Calculated properties

At the transition-state theory on rev-vdW-DF2//r2SCAN+rVV10 level, the reaction O-[C2H6ClSi]* + Hf(NMe2)4 → O-Hf(NMe2)3* + [C2H6ClSi]NMe2 (Hf(NMe2)4 = tetrakis(dimethylamido)hafnium) at a full inhibitor layer of dichlorodimethylsilane (bound by SiMe2Cl2 + H* → SiC2H6Cl* + HCl; 3.3 per nm²), less one molecule per cell, on amorphous HfO2 with 6.7 OH per 100 Å² of surface (1.19 nm² cell, gas at 10 Pa) (remark: not checked against measurements; an unconfirmed saddle; one patch of a glass that a learned potential made; with estimated vibrations) shows a log10 of the net rate per site in s⁻¹, ignoring competing reactions (150 °C) of -21.2, a log10 of the net rate per site in s⁻¹, ignoring competing reactions (250 °C) of -18.4 and a log10 of the net rate per site in s⁻¹, ignoring competing reactions (350 °C) of -16.5.
At the transition-state theory on HSE06-D3(BJ)//r2SCAN+rVV10 level, the reaction [C7H5O2]* + HfCl4 → Cl* + [C7H5O2]HfCl3 at a full inhibitor layer of benzoic acid (bound by PhCOOH + OH* → C7H5O2* + H2O; 3.4 per nm²) on amorphous SiO2 with 4.1 OH per nm² (1.45 nm² cell, gas at 10 Pa) (remark: not checked against measurements; an unconfirmed saddle; one patch of a glass that a learned potential made; the slab has a lower form; with estimated vibrations) shows a log10 of the net rate per site in s⁻¹, ignoring competing reactions (150 °C) of -3.8, a log10 of the net rate per site in s⁻¹, ignoring competing reactions (250 °C) of -3.3 and a log10 of the net rate per site in s⁻¹, ignoring competing reactions (350 °C) of -2.9.
At the transition-state theory on r2SCAN+rVV10 level, bis(ethylcyclopentadienyl)ruthenium adsorbed on a full inhibitor layer of 1,2-ethanedithiol (bound by ethanedithiol → C2H5S2* + ½ H2; 6.1 per nm²) on bare Cu(111) (1.48 nm² cell) (remark: not checked against measurements; with estimated vibrations) shows a Arrhenius activation energy of molecular desorption (250 °C) of 0.63 eV, a log10 of the prefactor of molecular desorption in s⁻¹ (250 °C) of 18.2, a log10 of the rate constant of molecular desorption in s⁻¹ (150 °C) of 10.7 and a log10 of the rate constant of molecular desorption in s⁻¹ (250 °C) of 12.2.
At the optB88-vdW//r2SCAN+rVV10 level, the reaction HfCp2Me2 → C12H15Hf* + H* (by C-H scission; HfCp2Me2 = bis(cyclopentadienyl)dimethylhafnium) at a full inhibitor layer of butanethiol (bound by BuSH → C4H9S* + ½ H2; 5.7 per nm²) on bare ruthenium(0001) (1.57 nm² cell) (remark: not checked against measurements; from a constrained structure, not a true saddle; the inhibitors move aside, over an unknown barrier) shows a transition-state energy (relative to the separated reactants) of 5.00 eV, an activation barrier (from the adsorbed state) of 5.73 eV and a shift of the transition-state energy by the inhibitor (inhibited less uninhibited surface, each at its best site) of 5.96 eV.
At the transition-state theory on optB88-vdW//r2SCAN+rVV10 level, the reaction MoO2Cl2 → MoO2Cl2* (in which the surface's Ge-Si bond parts) on 2×1 reconstruction of the Si0.5Ge0.5 (100) surface terminated with one hydrogen per dimerized atom (1.22 nm² cell, gas at 10 Pa) (remark: r2SCAN+rVV10 missed its lab check on sticking probabilities; a spin crossing wasn't calculated; one random arrangement of the alloy; with estimated vibrations) shows a log10 of the rate constant of the reaction from the adsorbed state in s⁻¹ (250 °C) of 3.9.
At the transition-state theory on rev-vdW-DF2//r2SCAN+rVV10 level, the reaction [C4H9S]* + CCTBA → [C4H9S]Co2(CO)5(C6H10)* + CO (CCTBA = dicobalt hexacarbonyl tert-butylacetylene) at a full inhibitor layer of butanethiol (bound by BuSH → C4H9S* + ½ H2; 5.6 per nm²), less one molecule per cell, on clean TiN(100) (1.78 nm² cell, gas at 10 Pa) (remark: not checked against measurements; a structure isn't fully relaxed; from a constrained structure, not a true saddle; the reference layer relaxed to a lower form; with estimated vibrations) shows a log10 of the reaction probability per collision (250 °C) of -47.9.
According to rev-vdW-DF2//r2SCAN+rVV10, the reaction WF5* + H2 → WHF4* + HF on amorphous Si3N4 (4.3 NH2 and 4.3 NH per nm²) with WF6 chemisorbed at a surface N-H site as N-WF5* after loss of HF (1.16 nm² cell) (remark: not checked against measurements; its edge-sharing tetrahedra may be unusually reactive; one patch of a glass that a learned potential made; the precursor's own reaction is doubtful; the slab has a lower form) has an activation barrier (from the adsorbed state) of 1.23 eV, a transition-state energy (relative to the separated reactants) of 1.15 eV, a reaction energy (from the separated reactants to the adsorbed products) of 0.86 eV, a reaction energy (from the separated reactants to the separated products, with the surface annealed) of 1.16 eV and a desorption energy of the gaseous product of 0.63 eV.
At the transition-state theory on r2SCAN+rVV10 level, HfCl4 adsorbed on a full inhibitor layer of pyridine (bound by pyridine → C5H4N* + ½ H2; 4.2 per nm²), less one molecule per cell, on bare platinum(111) (1.67 nm² cell) (remark: not checked against measurements; it binds more strongly between the inhibitors; rates may be too high at low temperature; with estimated vibrations) shows a Arrhenius activation energy of molecular desorption (250 °C) of 0.85 eV, a log10 of the prefactor of molecular desorption in s⁻¹ (250 °C) of 17.2, a log10 of the rate constant of molecular desorption in s⁻¹ (150 °C) of 7.0, a log10 of the rate constant of molecular desorption in s⁻¹ (250 °C) of 9.0 and a log10 of the rate constant of molecular desorption in s⁻¹ (350 °C) of 10.3.
At the r2SCAN+rVV10 level, MoF6 adsorbed on a full inhibitor layer of butanal (bound by butanal → C4H7O* + ½ H2; 5.9 per nm²) on bare Mo(110) (1.54 nm² cell) (remark: the adsorbed precursor is ionized, so this holds only at about one per cell) shows a shortest distance from the molecule's F to an inhibitor's H of 2.20 Å, a height of the precursor's Mo above the undisturbed layer's top heavy atom of 0.7 Å and a net Bader charge of the adsorbed molecule of -0.85 e.
At the r2SCAN+rVV10 level, tricarbonyl(trimethylenemethane)ruthenium adsorbed on a full inhibitor layer of butanal (bound by butanal → C4H7O* + ½ H2; 6.1 per nm²), less one molecule per cell, on bare Co(0001) (1.47 nm² cell) (remark: not checked against measurements; the reference layer relaxed to a lower form) shows a molecular adsorption energy (negative if bound) of -0.38 eV.
According to transition-state theory on rev-vdW-DF2//r2SCAN+rVV10, the reaction F* + HfCl4 → Cl* + HfFCl3 at a full inhibitor layer of aniline (bound by aniline → aniline*; 0.9 per nm²) on a-Al2O3 (F coverage: 7.2 nm⁻²) (1.11 nm² cell, gas at 10 Pa) (remark: not checked against measurements; in the adsorbed product the ligand only bridges to the surface; one patch of a glass that a learned potential made; the slab has a lower form; with estimated vibrations) has a log10 of the reverse rate constant in s⁻¹ (250 °C) of 10.2, a Arrhenius activation energy of desorption of the gaseous product (250 °C) of 0.97 eV and a log10 of the rate constant of desorption of the gaseous product in s⁻¹ (250 °C) of 8.4.
At the rev-vdW-DF2//r2SCAN+rVV10 level, the reaction Hf(NMe2)4 → C8H23HfN4* + H* (by C-H scission; Hf(NMe2)4 = tetrakis(dimethylamido)hafnium) on clean TiC(100) (1.21 nm² cell) (remark: not checked against measurements) shows a reaction energy (from the separated reactants to the adsorbed products) of -1.63 eV.
At the rev-vdW-DF2//r2SCAN+rVV10 level, bis(ethylcyclopentadienyl)ruthenium adsorbed on a full inhibitor layer of acetic acid (bound by AcOH + OH* → C2H3O2* + H2O; 3.8 per nm²) on disordered RuO2 layer on Ru(0001), with 3.8 OH per nm² (a model of ruthenium's native oxide) (1.57 nm² cell) (remark: not checked against measurements; its electronic state is in doubt; one patch of a glass that a learned potential made) shows a molecular adsorption energy (negative if bound) of -0.93 eV.
At the transition-state theory on rev-vdW-DF2//r2SCAN+rVV10 (no better than guessing on published processes) level, the initial uptake of methoxo(methyl)bis(methylcyclopentadienyl)hafnium with no inhibitor on bare NiAl(110) against amorphous SiO2 terminated by 4.1 OH per nm² (precursor at 10 Pa) (remark: this method missed its lab check on sticking probabilities; first steps on ideal surfaces, not a film's selectivity; one patch of a glass that a learned potential made; the reference surface relaxed to a lower form; the slab has a lower form; this approach missed its lab check on selectivity; uptake on NiAl(110) may be too high) shows a log10 of the uptake rate on NiAl(110) over that on SiO2 (150 °C) of -6.6, a log10 of the uptake rate on NiAl(110) over that on SiO2 (250 °C) of -5.9 and a log10 of the uptake rate on NiAl(110) over that on SiO2 (350 °C) of -4.9.
According to optB88-vdW//r2SCAN+rVV10, the reaction Si2Cl6 → Si(SiCl3)Cl2* + Cl* at a full inhibitor layer of butanethiol (bound by BuSH → C4H9S* + ½ H2; 6.1 per nm²) on bare tungsten(110) (1.48 nm² cell) (remark: not checked against measurements; from a constrained structure, not a true saddle; the inhibitors move aside, over an unknown barrier) has a transition-state energy (relative to the separated reactants) of 2.78 eV, an activation barrier (from the adsorbed state) of 3.27 eV and a shift of the transition-state energy by the inhibitor (inhibited less uninhibited surface, each at its best site) of 3.35 eV.
According to transition-state theory on r2SCAN+rVV10, the reaction MoO2Cl2 → MoO2Cl* + Cl* on bare rhodium(111) (0.99 nm² cell, gas at 10 Pa) (remark: this method missed its lab check on sticking probabilities; an upper limit; no saddle was found; r2SCAN+rVV10's magnetism here may be an artefact) has a log10 of the reaction probability per collision (250 °C) of 0.0.